Computed values

Formula	Symmetry	Functional	Elastic shear modulus [GPa]	Young's modulus of elasticity [GPa]
TmTe	P6$_3$/mmc, No. 194	r²SCAN	32.2	84
Ca$_2$Fe$_3$RhAs$_4$	P4$_2$/mcm, No. 132	GGA-PBEsol	62	156